Computed values

Pt₄GeSi (Pmmn) was studied in MACE-MPA-0 (machine-learned potential) (remark: doubtful: it relaxed to a cell whose proportions differ from the given one's by over 8%), where its min. optical phonon freq. at Γ (imag. as negative) equals -129.8 cm⁻¹.
Within rVV10, PbGeO₂ (P4/nmm) (remark: doubtful) is found to have a min. optical phonon freq. at Γ (imag. as negative) of -136.9 cm⁻¹.
cubic perovskite CsZnF₃ was studied in DFT-LDA, where its min. optical phonon freq. at Γ (imag. as negative) equals 122.5 cm⁻¹, its average high-frequency dielectric constant equals 2.871, its zero-frequency electronic refractive index (directional average) equals 1.694 and its extraordinary minus ordinary refractive index equals 0.000.
Ba2TiNbS6 (P-3m1) was studied in SevenNet-0 (machine-learned potential), where its min. optical phonon freq. at Γ (imag. as negative) equals -47.96 cm⁻¹.